Simulation summary

HISS + transition-state theory with r2SCAN prefactors predicts that oxygen vacancy (V_O) in low-density amorphous InGaZnO4 (ρ = 4.75 g/cm³) (averaged across sites) (remark: a learned potential made the glass; not checked against measurements; in r2SCAN it would probably ionise first at most sites; a larger cell would probably lower r2SCAN's barrier at most sites) has a log10(k/s⁻¹) for the lowest-barrier vacancy jump at 100 °C, q = 0 of -10.3, a log10(k/s⁻¹) for the lowest-barrier vacancy jump at 250 °C, q = 0 of -3.4 and a log10(k/s⁻¹) for the lowest-barrier vacancy jump at 400 °C, q = 0 of 0.4.
HSE06 gives a Ga–Li defect pair (Ga_{Si}–Li_{i}) in α-quartz SiO2 (P3_221) (charge -1, spin 1/2, about C1 symmetry, nucleus: Ga with 4 O at 1.85 to 2.11 Å, part of the defect and with the most spin) (remark: this charge is never the stable one; the isotropic part lacks core polarization) an isotropic hf interaction constant a of ⁶⁹Ga of 4190 MHz and a dipolar hyperfine coupling T(⁶⁹Ga) (A∥ = A_iso + 2T) of 57.5 MHz.
HSE06 ΔSCF on r2SCAN geometries gives an O atom (neighbours Ga at 1.78 Å (which has 4 O), Zn at 1.95 Å (5 O), Zn at 1.97 Å (4 O); 3.54 Å from the defect) at an O vacancy (charge 0; the missing O was bonded to 3 Ga and 1 Zn; nearest metals Ga at 1.6 Å, Ga at 1.8 Å, Ga at 2.1 Å, Zn at 2.7 Å and Ga at 3.5 Å) in Ga-Zn-O in the amorphous phase (Ga:Zn at. ratio 5:1) (remark: not checked against measurements; a learned potential made the glass) a core-electron binding energy shift ΔCEBE of O 1s from the O mean in the defect-free film of -0.91 eV.
r2SCAN predicts that an O atom (neighbours Ga at 1.86 Å (which has 4 O), Ga at 1.88 Å (4 O), Zn at 2.02 Å (4 O), Zn at 2.18 Å (4 O); H at 2.25 Å; 2.25 Å from the defect) at interstitial H (charge -1; as H on metal; nearest metals Zn at 1.7 Å, Ga at 1.9 Å, Zn at 2.1 Å, Ga at 2.4 Å and Zn at 2.9 Å) in In-Ga-Zn oxide (amorphous, 1:3:6 metal atomic ratio) (remark: such values missed their lab check; a learned potential made the glass; usually not the lowest form at this charge) has a ¹⁷O C_Q of 3.22 MHz and an EFG asymmetry parameter η of 0.37.
BEEF-vdW on rev-vdW-DF2 geometries gives an ordered monolayer of the phosphonic acid C11H25O4P (R-PO(OH)2 → RPO3H* + H*, R = 11-hydroxyundecyl, H* on a surface anion) on clean AlN(10-10) surface (3.24 molecules per square nanometre, with 1 in the computational cell) (remark: this kind of calculation missed its lab check; such changes were mostly too negative; protons moved, so the layer isn't quite the equation's product) a coating-induced work function change Δφ from the vacuum level shift under flat-band conditions of 1.45 eV.
PBE0-D3(BJ) on r2SCAN+rVV10 geometries gives the reaction Si-O + H2 → Si-H + H-O of one molecule with one Si-O bond in Hf2Si2O5N2 in non-crystalline form (one 1.61 Å Si–O bond chosen for a low transition state, attacked Si bonded to 3 O and 1 N, leaving O bonded to 1 Si and 1 Hf at 97° to the bond) (remark: a learned potential made the glass; the attacked bond doesn't fully break; a higher saddle may lie on the way) a calculated transition-state band gap at Γ of 4.84 eV.
PBEsol predicts that an ordered alloy with Ru substituting for 1 of 16 W atoms in W (Im-3m) (W15Ru cell in Pm-3m, no net charge, uniaxial-stress tension in [100], other stress components zero) has a true tensile stress at 13.8% strain of 25.4 GPa and a true tensile stress at 15% strain of 24.3 GPa.
HSE06 predicts that a vacancy of Si next to interstitial Li in diamond cubic Si (Fd-3m) (charge +1, spin 1, about C3v symmetry) (remark: such values missed their lab check; not corrected for spin contamination) has a DSS of 1676 MHz and a magnitude of the zero-field splitting parameter E (spin-spin contribution only) of 0.00 MHz.
ωB97M-V//ωB97X-D3(BJ) gives the gas-phase ligand exchange Ni(acac)2 + AlI3 → Ni(acac)I + Al(acac)I2 (acac: acetylacetonate) (remark: not checked against measurements; a ground state's spin is unsure) a molar reaction enthalpy ΔrH at T = 298 K of -129.5 kJ mol⁻¹, a molar Gibbs energy change on reaction at 100 °C and a pressure of 1 bar of -130.9 kJ mol⁻¹, a molar Gibbs energy change on reaction at 200 °C and a pressure of 1 bar of -131.3 kJ mol⁻¹, a molar Gibbs energy change on reaction at 300 °C and a pressure of 1 bar of -131.6 kJ mol⁻¹ and a molar Gibbs energy change on reaction at 400 °C and a pressure of 1 bar of -132.0 kJ mol⁻¹.
rev-vdW-DF2 gives the reaction IrCp(CO)2* → Ir(cyclo[CCHCHCHCH])(CO)2* + H* on Ir(111) precovered with 1.2 (Cp) per nm² (1.61 nm² cell) (remark: this method missed its lab check on clean surfaces' barriers) a transition-state energy relative to the gas-phase reactant of -2.60 eV and a difference in gas-referenced transition-state energy between the covered and clean surfaces (covered − clean) of 0.26 eV.
r2SCAN predicts that substitutional C on an O site near the amorphous SiO2/amorphous InGaZnO4 interface (5.4 Å deep in a-InGaZnO4, measured from interface 1) (remark: one site in one model; shallow levels aren't counted; includes a wider rearrangement of the stack; a lower state of another sort isn't counted; its depth differs with its charge) has a preferred charge state for a Fermi level at the valence band top of amorphous InGaZnO4 of 6 e and a stable charge state at the CBM of amorphous InGaZnO4 of 4 e.
r2SCAN predicts that an ordered alloy with Si substituting for 1 of 8 As atoms in GaAs (F-43m) (charge-neutral Ga8As7Si cell with F-43m symmetry, sheared on the (111) plane in the [11-2] direction, remaining stresses relaxed to zero) has an ε⊥ (normal to the slip plane) at shear strain γ = 21% of -0.3 %, an ε⊥ (normal to the slip plane) at shear strain γ = 24.5% of -0.4 %, an ε⊥ (normal to the slip plane) at shear strain γ = 28% of -0.6 %, an ε⊥ (normal to the slip plane) at shear strain γ = 31.5% of -0.7 %, an ε⊥ (normal to the slip plane) at shear strain γ = 35% of -0.9 % and an ε⊥ (normal to the slip plane) at shear strain γ = 38.5% of -1.1 %.